Simulation summary

| crystal | space group | system | functional | remark | defect formation energy [eV] |
|---|---|---|---|---|---|
| CoFeP4 | P2/m, no. 10 | neutral vacancy on the Fe sublattice, 24-atom supercell, referenced to the pure elements | DFT-PBEsol | - | 3.54 |
| BeO | P63/m | neutral H interstitial, 36-atom cell, Be-rich | DFT-PBEsol | - | 2.40 |
| spinel Ge2N4Sn | - | neutral vacancy on the Sn sublattice, 28-atom supercell, referenced to the pure elements | hybrid DFT (HSE06) | doubtful: it includes the strain energy of another functional's geometry | 7.66 |
| F6Hg2Nb | P-31m, no. 162 | neutral vacancy on the F sublattice, 27-atom supercell, referenced to the pure elements | hybrid DFT (HSE06) | doubtful: it includes the strain energy of another functional's geometry | 2.54 |